r²SCAN run on α-Ti₃SiC₂ finished: combined compliance S11 + S12 (0 K) = 2.45 1/TPa, s13(0 K) = -0.67 1/TPa, s33(0 K) = 3.10 1/TPa
r²SCAN run on LaRh₃B₂ (P6/mmm, #191) finished: combined compliance S11 + S12 (0 K) = 3.81 1/TPa, s13(0 K) = -2.45 1/TPa, s33(0 K) = 7.08 1/TPa
r²SCAN run on Ta₂Si (I4/mcm, #140) finished: combined compliance S11 + S12 (0 K) = 2.47 1/TPa, s13(0 K) = -1.05 1/TPa, s33(0 K) = 3.65 1/TPa
r²SCAN run on VGe₂ (P6₂22, #180) finished: combined compliance S11 + S12 (0 K) = 3.30 1/TPa, s13(0 K) = -0.68 1/TPa, s33(0 K) = 3.38 1/TPa
r²SCAN run on brownmillerite Ba₂In₂O₅ finished: s11(0 K) = 11.4 1/TPa, s22(0 K) = 10.2 1/TPa, s33(0 K) = 8.24 1/TPa, s12(0 K) = -5.39 1/TPa, s13(0 K) = -3.44 1/TPa, s23(0 K) = -1.13 1/TPa
r²SCAN run on alpha-Al₂O₃ finished: combined compliance S11 + S12 (0 K) = 1.69 1/TPa, s13(0 K) = -0.39 1/TPa, s33(0 K) = 2.21 1/TPa
r²SCAN run on orthorhombic PdGe finished: s11(0 K) = 9.47 1/TPa, s22(0 K) = 15.9 1/TPa, s33(0 K) = 9.54 1/TPa, s12(0 K) = -6.46 1/TPa, s13(0 K) = -0.92 1/TPa, s23(0 K) = -6.32 1/TPa
r²SCAN run on Mg2Pt (I4/mcm) finished: combined compliance S11 + S12 (0 K) = 5.59 1/TPa, s13(0 K) = -0.84 1/TPa, s33(0 K) = 5.64 1/TPa
r²SCAN run on chalcopyrite CuAlS₂ (I-42d, #122) finished: combined compliance S11 + S12 (0 K) = 10.1 1/TPa, s13(0 K) = -5.96 1/TPa, s33(0 K) = 15.3 1/TPa
r²SCAN run on Ir₃Si (I4/mcm, #140) finished: combined compliance S11 + S12 (0 K) = 2.04 1/TPa, s13(0 K) = -0.89 1/TPa, s33(0 K) = 2.63 1/TPa
r²SCAN run on ZrGeO4 (I41/a) finished: combined compliance S11 + S12 (0 K) = 2.13 1/TPa, s13(0 K) = -0.94 1/TPa, s33(0 K) = 4.06 1/TPa
r²SCAN run on Sc2S3 (Fddd) finished: s11(0 K) = 11.8 1/TPa, s22(0 K) = 9.07 1/TPa, s33(0 K) = 8.99 1/TPa, s12(0 K) = -2.50 1/TPa, s13(0 K) = -3.24 1/TPa, s23(0 K) = -0.90 1/TPa
r²SCAN run on GaF3 (R-3c) finished: combined compliance S11 + S12 (0 K) = 20.1 1/TPa, s13(0 K) = -5.08 1/TPa, s33(0 K) = 9.50 1/TPa
r²SCAN run on CuO (P4₂/mmc, #131) finished: combined compliance S11 + S12 (0 K) = 4.16 1/TPa, s13(0 K) = -1.29 1/TPa, s33(0 K) = 3.31 1/TPa
r²SCAN run on D022 TaAl₃ finished: combined compliance S11 + S12 (0 K) = 2.91 1/TPa, s13(0 K) = -0.58 1/TPa, s33(0 K) = 3.60 1/TPa
r2SCAN+U run on BaCr₂O₄ (Pmmn, #59) finished: s11(0 K) = 5.23 1/TPa, s22(0 K) = 4.07 1/TPa, s33(0 K) = 4.85 1/TPa, s12(0 K) = -0.76 1/TPa, s13(0 K) = -1.49 1/TPa, s23(0 K) = -0.85 1/TPa
r²SCAN run on Mn5B3 (I4/mcm) finished: combined compliance S11 + S12 (0 K) = 2.67 1/TPa, s13(0 K) = -0.98 1/TPa, s33(0 K) = 4.12 1/TPa
r²SCAN run on FeB-type HfSi finished: s11(0 K) = 5.27 1/TPa, s22(0 K) = 5.13 1/TPa, s33(0 K) = 3.43 1/TPa, s12(0 K) = -2.17 1/TPa, s13(0 K) = -0.83 1/TPa, s23(0 K) = -0.72 1/TPa
r²SCAN run on BaNb₇O₉ (P4/mmm, #123) finished: combined compliance S11 + S12 (0 K) = 1.96 1/TPa, s13(0 K) = -0.57 1/TPa, s33(0 K) = 3.16 1/TPa
r²SCAN run on Zr₅Sb₄ (P6₃/mcm, #193) finished: combined compliance S11 + S12 (0 K) = 4.39 1/TPa, s13(0 K) = -1.44 1/TPa, s33(0 K) = 5.98 1/TPa
r2SCAN+rVV10 run on Ba₂MnTe₃ (Pnma, #62) finished: s11(0 K) = 31.2 1/TPa, s22(0 K) = 22.8 1/TPa, s33(0 K) = 21.9 1/TPa, s12(0 K) = -10.7 1/TPa, s13(0 K) = -8.35 1/TPa, s23(0 K) = -3.69 1/TPa
r²SCAN run on D019 Ti₃Al finished: combined compliance S11 + S12 (0 K) = 3.99 1/TPa, s13(0 K) = -1.09 1/TPa, s33(0 K) = 4.77 1/TPa
r²SCAN run on Mo₂C (P-31m, #162) finished: combined compliance S11 + S12 (0 K) = 2.26 1/TPa, s13(0 K) = -1.13 1/TPa, s33(0 K) = 3.28 1/TPa
r²SCAN run on Ti₂Bi (I4/mmm, #139) finished: combined compliance S11 + S12 (0 K) = 8.91 1/TPa, s13(0 K) = -3.34 1/TPa, s33(0 K) = 9.49 1/TPa
r²SCAN run on La2ZnO4 (Pnma) finished: s11(0 K) = 8.34 1/TPa, s22(0 K) = 7.48 1/TPa, s33(0 K) = 11.6 1/TPa, s12(0 K) = -2.48 1/TPa, s13(0 K) = -3.62 1/TPa, s23(0 K) = -2.19 1/TPa
r²SCAN run on SrPtIn₂ (Cmcm, #63) finished: s11(0 K) = 14.7 1/TPa, s22(0 K) = 18.5 1/TPa, s33(0 K) = 17.0 1/TPa, s12(0 K) = -4.85 1/TPa, s13(0 K) = -8.12 1/TPa, s23(0 K) = -3.12 1/TPa
r²SCAN run on tetragonal PtS finished: combined compliance S11 + S12 (0 K) = 5.86 1/TPa, s13(0 K) = -2.29 1/TPa, s33(0 K) = 4.93 1/TPa
r²SCAN run on ZnS (P3m1, #156) finished: combined compliance S11 + S12 (0 K) = 6.25 1/TPa, s13(0 K) = -1.89 1/TPa, s33(0 K) = 8.04 1/TPa
r²SCAN run on chalcopyrite CuGaSe₂ finished: combined compliance S11 + S12 (0 K) = 11.7 1/TPa, s13(0 K) = -6.81 1/TPa, s33(0 K) = 18.4 1/TPa
r²SCAN run on C40 TaGe₂ finished: combined compliance S11 + S12 (0 K) = 2.95 1/TPa, s13(0 K) = -0.57 1/TPa, s33(0 K) = 2.65 1/TPa
r²SCAN run on alpha-MoB finished: combined compliance S11 + S12 (0 K) = 1.58 1/TPa, s13(0 K) = -0.53 1/TPa, s33(0 K) = 2.13 1/TPa
r2SCAN+rVV10 run on HfS₂ (R-3m, #166) finished: combined compliance S11 + S12 (0 K) = 5.87 1/TPa, s13(0 K) = -1.66 1/TPa, s33(0 K) = 32.1 1/TPa